DFT results

We ran LDA (VWN) on Pb2CdS3 (space group I4/mmm, No. 139) (+1.5% biaxial (110) strain at constant perpendicular cell length) and found that its calculated band gap is 0.2 eV.